Simulation summary

| Formula | Space group | Case | measured | Theory | Remark | Result |
|---|---|---|---|---|---|---|
| NaTlMnH6 | F-43m | - | - | MACE-MPA-0 (machine-learned potential) | not the ground state; without LO-TO splitting | top zone-centre optical mode 1697 cm^-1 |
| PdPtNi4B2 | Amm2 | +1.6% biaxial strain in the (001) plane | - | optB88-vdW | - | N(E) within ~0.2 eV of EF 0.656 states/eV per atom |
| RuCo5 | Cmmm, #65 | - | - | DFT-PBEsol | - | V/N 10.7 Å3/atom |
| ZrCuAl | Imma, #74 | -1.5% uniaxial strain along [010] | - | DFT-r2SCAN | - | maximum distance from Cu to its first-shell neighbors 2.570 Å; mean strain normal to the load axis 0.306 % |
| LaScAl2O6 | P-3m1, #164 | +1.5% uniaxial strain along [11-20], other dimensions held | - | PET-OMat-S (machine-learned potential) | - | ΔE vs. the undeformed cell 1.758 meV atom⁻¹; applied uniaxial stress (σ > 0 for tension) 3.057 GPa |
| C10H16N4O4 | P21/c, #14 | - | - | HSE06+D3(BJ) | - | minimum optical phonon frequency ω_min at the Γ point (imaginary modes negative) 22.57 cm^-1 |
| IrPt2PdSi4 | Pm, #6 | +1% biaxial strain in the (010) plane | - | DFT-r2SCAN | - | N(E) within ~0.2 eV of EF 0.215 states/eV per atom; ΔE vs. the undeformed cell 2.517 meV atom⁻¹; average of the two in-plane principal stresses (tension taken as positive) 2.470 GPa |
| Cu2MoTe4 | I-42m, #121 | - | - | rev-vdW-DF2 | doubtful: the gap is so narrow that the bands may be inverted | conduction-band effective mass 0.59 m₀ |
| MgCdGe | F-43m, #216 | +2.25% uniaxial strain along [111] | - | DFT-r2SCAN | - | ΔE vs. the undeformed cell 3.185 meV atom⁻¹; applied uniaxial stress (σ > 0 for tension) 2.062 GPa |
| Sc2W2BC2 | P1, #1 | +1.6% biaxial strain in the (001) plane | - | DFT-r2SCAN | - | N(E) within ~0.4 eV of EF 0.412 states/eV per atom; ΔE vs. the undeformed cell 8.364 meV atom⁻¹; average of the two in-plane principal stresses (tension taken as positive) 6.101 GPa |
| Hf2Nb3MoC4 | P3m1, #156 | - | - | PET-OMat-S (machine-learned potential) | - | V/N 13.9 Å3/atom |
| YPd2Al | P63/mmc | - | - | DFT-r2SCAN | - | C33 153.7 GPa; C44 38.80 GPa; VRH Poisson's ratio 0.343; polycrystalline longitudinal elastic wave velocity vl 4.750 km s⁻¹; transverse sound velocity vt of the polycrystalline aggregate 2.324 km s⁻¹; Debye characteristic temperature from elastic data 292.7 K |
| Cd2HgO3 | C2/m, #12 | on the lattice of Mg2HgO3 | - | DFT-HSE06 | - | calculated E_gap 0.00 eV |
| In5CuSe6S2 | R3m, #160 | on the lattice of Sc5CuSe6S2 | - | DFT-r2SCAN | - | nearest-neighbor distance averaged over all atoms 2.496 Å; mean distance between the In site and its first-shell neighbors 2.673 Å |
| MoCo3Si5 | I-4m2 | - | - | SCAN+rVV10 | - | N(E) within ~0.2 eV of EF 0.292 states/eV per atom |
| CoN | Fm-3m | - | - | DFT-r2SCAN | - | density ρ 7.696 g/cm3; nearest-neighbor distance averaged over all atoms 1.989 Å; lattice parameter along the a axis 3.978 Å; shortest Co–X distance (X any atom) 1.989 Å |
| Tl2SnF6 | Fm-3m | - | - | DFT-r2SCAN | - | conduction-band effective mass 0.64 m₀ |
| RuCo2NiSi2 | P3m1, #156 | - | - | DFT-PBEsol | - | incompressibility 251 GPa |
| ordered Hf0.5Zr0.5Zn2 | Immm, #71 | - | - | DFT-r2SCAN | - | formation energy -0.31 eV atom⁻¹ |
| HfZr2Pt4Bi4 | Aem2 | - | - | DFT-PBEsol | - | formation energy -0.65 eV atom⁻¹ |
| Y3Au2Ag3 | P-62m, #189 | - | - | SevenNet-l3i5 (machine-learned potential) | - | C44 31.80 GPa; VRH Poisson's ratio 0.346; polycrystalline longitudinal elastic wave velocity vl 3.509 km s⁻¹; transverse sound velocity vt of the polycrystalline aggregate 1.700 km s⁻¹; Debye characteristic temperature from elastic data 199.3 K |
| CuAlSiO4 | I-4 | - | - | HSE06+BSE | - | Eb (lowest direct exciton) 0.933 eV |
| C12H16CdN2O8 | C2/m, #12 | at 6 GPa | - | HSE06+D3(BJ) | - | conduction-band effective mass 1.46 m₀ |
| thiogallate-type CdAl2S4 | - | - | band gap = 4.2 eV (tetragonal, approximate) | DFT (LDA) | - | calculated E_gap 2.83 eV |
| HfNb2Cu | P4/mmm, #123 | - | - | DFT-r2SCAN | - | calculated E_gap 0.00 eV |
| SnW2Se4Te2 | P3m1, #156 | - | - | r2SCAN+rVV10 | - | N(E) within ~0.2 eV of EF 0.190 states/eV per atom |
| H8N2ClF | F-43m | at 5 GPa | - | MS2 | - | conduction-band effective mass 0.44 m₀ |
| YbScRh2Te2 | P-4m2, #115 | -0.5% biaxial strain in the (001) plane | - | DFT-HSE06 | - | N(E) within ~0.2 eV of EF 0.370 states/eV per atom |
| COTe | R3m, #160 | +2% uniaxial strain along [11-20] | - | HSE06+D3 | doubtful | conduction-band effective mass 1.16 m₀ |
| Rh2NiCuAl4 | Amm2, #38 | - | - | DFT-r2SCAN | - | V/N 12.8 Å3/atom |
| In3Se2S | P3m1 | - | - | HSE06+D3 | - | calculated E_gap 1.40 eV |
| La3Pd4Cu4 | Immm, #71 | +1% uniaxial strain along [100] | - | DFT-r2SCAN | - | N(E) within ~0.4 eV of EF 0.425 states/eV per atom; ΔE vs. the undeformed cell 0.550 meV atom⁻¹; applied uniaxial stress (σ > 0 for tension) 0.876 GPa |